Simulation summary

Within r²SCAN+rVV10, RbK3Ag2Bi2 [Pm] is found to have an avg. Bader charge (Rb) of 0.70 e, an avg. Bader charge (K) of 0.74 e, an avg. Bader charge (Ag) of -0.35 e and an avg. Bader charge (Bi) of -1.11 e.